First-principles data

| Crystal | Space group | Case | Method | Trap level Et − Ev (2+/+) [eV] | Trap depth Ec − Et (2+/+) [eV] | Trap level Et − Ev (+/0) [eV] | Trap depth Ec − Et (+/0) [eV] | Trap level Et − Ev (0/-) [eV] | Trap depth Ec − Et (0/-) [eV] |
|---|---|---|---|---|---|---|---|---|---|
| wurtzite AlN | P63mc | K on Al's site | DD-RSH-CAM | 1.22 | 5.18 | 1.86 | 4.53 | 2.41 | 3.99 |